W3Ag (Cmmm) by r2SCAN+rVV10 → DOS near EF (about ±0.2 eV) 0.574 states/eV per atom, mean Fermi velocity ⟨vF⟩ 5.563 10⁵ m/s
ordered W0.5Mo0.5 (No. 74) by r2SCAN → DOS near EF (about ±0.2 eV) 0.474 states/eV per atom, mean Fermi velocity ⟨vF⟩ 7.806 10⁵ m/s
PdBiSb (No. 2), (001) face, 6.3 Å film by PBE → DOS near EF (about ±0.2 eV) 0.506 states/eV per atom
Cu (Fm-3m), (001) surface, 8.9 Å film by PBEsol → DOS near EF (about ±0.2 eV) 0.283 states/eV per atom
PdNi5 (No. 10) by vdW-DF-cx → DOS near EF (about ±0.2 eV) 1.653 states/eV per atom, degree of spin polarisation around EF -79.16 %, highest spin moment of any atom 0.685 μ_B
Al (Fm-3m), (111) surface, 9.3 Å film by PBEsol → DOS near EF (about ±0.2 eV) 0.485 states/eV per atom
Ru2Ni (No. 164), (11-20) face, 5.3 Å film by PBEsol → DOS near EF (about ±0.2 eV) 1.436 states/eV per atom
B2 AuMg (Pm-3m), (110) surface, 13.8 Å film by PBE+D3 → DOS near EF (about ±0.2 eV) 0.287 states/eV per atom
Cu2STe (P4mm) by PBE+D3(BJ) → DOS near EF (about ±0.2 eV) 0.596 states/eV per atom, mean Fermi velocity ⟨vF⟩ 4.491 10⁵ m/s
ordered Cd0.5Zn0.5 (No. 187), (11-20) face, 5.8 Å film by PBE → DOS near EF (about ±0.2 eV) 0.453 states/eV per atom
ZrCuSi2 (No. 129), (100) face, 5.5 Å film by WC → DOS near EF (about ±0.2 eV) 0.525 states/eV per atom
MgSiTe3 (R3m) by rVV10 → DOS near EF (about ±0.2 eV) 0.505 states/eV per atom
rock-salt LaAs (Fm-3m), (001) surface, 9.3 Å film by PBE+D3(BJ) (remark: doubtful) → DOS near EF (about ±0.2 eV) 0.066 states/eV per atom
WMoSi4 (Cmme), (110) surface, 7.8 Å film by PBEsol → DOS near EF (about ±0.2 eV) 0.418 states/eV per atom
MnNiSe2 (No. 160) by LDA → DOS near EF (about ±0.2 eV) 0.505 states/eV per atom, mean Fermi velocity ⟨vF⟩ 3.581 10⁵ m/s, degree of spin polarisation around EF 52.33 %, highest spin moment of any atom 3.595 μ_B
RuAl, slab model of the (110) surface, about 11 Å thick, with Ge for the outermost Al by r2SCAN+SOC → DOS near EF (about ±0.2 eV) 0.768 states/eV per atom
WRuO4 (Cmmm), (100) surface, 6.8 Å film by r2SCAN (remark: doubtful) → DOS near EF (about ±0.2 eV) 0.745 states/eV per atom
rock-salt HfC (No. 225), (001) face, 11.6 Å film by PBE → DOS near EF (about ±0.2 eV) 0.146 states/eV per atom
fluorite-type NiSi2 by PBE → DOS near EF (about ±0.2 eV) 0.304 states/eV per atom, mean Fermi velocity ⟨vF⟩ 6.839 10⁵ m/s
TiTaRu2 (P4/mmm), (110) surface, 8.8 Å film by PBEsol → DOS near EF (about ±0.2 eV) 0.731 states/eV per atom
L21 CrCo2Al by PBEsol → DOS near EF (about ±0.2 eV) 0.964 states/eV per atom, mean Fermi velocity ⟨vF⟩ 1.283 10⁵ m/s, degree of spin polarisation around EF 99.47 %, highest spin moment of any atom 1.432 μ_B
Co, slab model of the (111) surface, about 14 Å thick, with Pt for the outermost Co by PW91 → DOS near EF (about ±0.2 eV) 1.041 states/eV per atom, degree of spin polarisation around EF -68.79 %, highest spin moment of any atom 1.830 μ_B
TaNb3S8 (Cmmm), (100) surface, 8.5 Å film by WC → DOS near EF (about ±0.2 eV) 0.699 states/eV per atom
CuZnSe2 (No. 160), (11-20) face, 5.8 Å film by PBE → DOS near EF (about ±0.2 eV) 0.888 states/eV per atom